[r2SCAN] a-InGaZnO4 (low density, 4.75 g/cc), Zn atom (bonded to 4 O; 2.59 Å from the defect) at interstitial H (charge +1; as a hydroxyl; nearest metals Ga at 2.4 Å, Zn at 2.6 Å, Ga at 3.2 Å, In at 3.2 Å and Ga at 3.4 Å) (remark: not checked against measurements; a learned potential made the glass; includes a lasting rearrangement of the glass; without the cell's charged background, about 0.2 eV higher per unit of positive charge; with the core hole its sign may differ): initial-state contribution to the Zn 1s binding energy shift from the average over Zn atoms in the defect-free film = -0.52 eV, defect-induced initial-state shift in the Zn 1s binding energy of the same atom = 0.12 eV